Task: estimate the r2SCAN+rVV10 result for monoclinic Al<sub>2</sub>NbVTe<sub>6</sub> (space group C2/m, No. 12).
Answer: density 5.58 g/cc, decomposition energy ΔE<sub>d</sub> (compound minus competing phases) 99 meV per atom, cohesive energy 3.88 eV atom⁻¹ and electronic density of states at the Fermi level N(E<sub>F</sub>) 0.16 per eV per atom

Task: estimate the r2SCAN result for cubic Ni<sub>2</sub>Au (space group Fd-3m, No. 227).
Answer: density 13.69 g/cc, decomposition energy ΔE<sub>d</sub> (compound minus competing phases) 140 meV per atom, cohesive energy 4.10 eV atom⁻¹ and electronic density of states at the Fermi level N(E<sub>F</sub>) 0.81 per eV per atom

Task: estimate the r2SCAN result for monoclinic Y<sub>3</sub>FeNi (space group C2/m, No. 12).
Answer: density 5.38 g/cc, decomposition energy ΔE<sub>d</sub> (compound minus competing phases) 82 meV per atom, cohesive energy 4.42 eV atom⁻¹ and electronic density of states at the Fermi level N(E<sub>F</sub>) 0.76 per eV per atom

Task: estimate the r2SCAN result for orthorhombic Sr<sub>3</sub>RhO<sub>5</sub> (space group Pmc2<sub>1</sub>, No. 26).
Answer: density 5.10 g/cc, decomposition energy ΔE<sub>d</sub> (compound minus competing phases) 251 meV per atom and cohesive energy 4.93 eV atom⁻¹

Q: What does r2SCAN give for monoclinic GaMoO<sub>2</sub> (space group P2<sub>1</sub>/m, No. 11)?
A: The density is 6.99 g/cc, the decomposition energy ΔE<sub>d</sub> (compound minus competing phases) is 85 meV per atom, the cohesive energy is 5.17 eV atom⁻¹ and the electronic density of states at the Fermi level N(E<sub>F</sub>) is 0.10 per eV per atom.

Task: estimate the r2SCAN+rVV10 result for cubic Cs<sub>3</sub>RbPb<sub>2</sub>Sn<sub>2</sub> (space group P23, No. 195).
Answer: density 4.97 g/cc, decomposition energy ΔE<sub>d</sub> (compound minus competing phases) 19 meV per atom and cohesive energy 2.43 eV atom⁻¹

Q: What does r2SCAN+rVV10 give for monoclinic Ga<sub>8</sub>O<sub>5</sub>(BO<sub>4</sub>)(BO<sub>3</sub>)<sub>3</sub> (space group Cm, No. 8)?
A: The density is 4.39 g/cc, the decomposition energy ΔE<sub>d</sub> (compound minus competing phases) is 54 meV per atom and the cohesive energy is 5.62 eV atom⁻¹.

Q: What does r2SCAN give for TmSb (space group Fm-3m)?
A: The density is 8.46 g/cc and the electronic density of states at the Fermi level N(E<sub>F</sub>) is 0.109 per eV per atom.

Task: estimate the r2SCAN+rVV10 result for tetragonal CmPS<sub>3</sub> (space group I-42m, No. 121).
Answer: density 5.39 g/cc, decomposition energy ΔE<sub>d</sub> (compound minus competing phases) 173 meV per atom and cohesive energy 4.53 eV atom⁻¹

Q: What does r2SCAN give for trigonal Nb<sub>2</sub>CS (space group P-3m1, No. 164) (no spin)?
A: The density is 6.09 g/cc, the cohesive energy is 6.74 eV atom⁻¹ and the electronic density of states at the Fermi level N(E<sub>F</sub>) is 0.255 per eV per atom.

Q: What does r2SCAN give for hexagonal MoCo<sub>3</sub>Ni<sub>3</sub> (space group P6<sub>3</sub>/mmc, No. 194)?
A: The density is 9.10 g/cc, the decomposition energy ΔE<sub>d</sub> (compound minus competing phases) is 290 meV per atom, the cohesive energy is 4.57 eV atom⁻¹ and the electronic density of states at the Fermi level N(E<sub>F</sub>) is 0.67 per eV per atom.

Q: What does r2SCAN give for monoclinic Sn<sub>5</sub>Si (space group P2/m, No. 10)?
A: The density is 5.27 g/cc, the decomposition energy ΔE<sub>d</sub> (compound minus competing phases) is 57 meV per atom, the cohesive energy is 3.44 eV atom⁻¹ and the electronic density of states at the Fermi level N(E<sub>F</sub>) is 0.04 per eV per atom.

Q: What does r2SCAN+U give for monoclinic NaMg<sub>2</sub>Cr<sub>2</sub>F<sub>14</sub> (space group C2/m, No. 12)?
A: The density is 2.65 g/cc, the decomposition energy ΔE<sub>d</sub> (compound minus competing phases) is 38 meV per atom and the electronic density of states at the Fermi level N(E<sub>F</sub>) is 0.46 per eV per atom.

Q: What does r2SCAN+U give for monoclinic K<sub>2</sub>Fe<sub>2</sub>O<sub>3</sub> (space group P2<sub>1</sub>/c, No. 14)?
A: The density is 3.69 g/cc and the decomposition energy ΔE<sub>d</sub> (compound minus competing phases) is 129 meV per atom.

Task: estimate the r2SCAN+U result for rhombohedral NaMnScO<sub>3</sub> (space group R3m, No. 160).
Answer: density 3.91 g/cc and decomposition energy ΔE<sub>d</sub> (compound minus competing phases) 17 meV per atom

Q: What does r2SCAN+rVV10 give for MgTe (space group F-43m)?
A: The density is 3.78 g/cc and the cohesive energy is 3.19 eV atom⁻¹.
Measurements on MgTe (phase not stated) find a cohesive energy of 571 kJ/mol, or 2.96 eV per atom (heats of formation). Measurements on MgTe (wurtzite, P63mc) find a density of 3.85 g/cm³.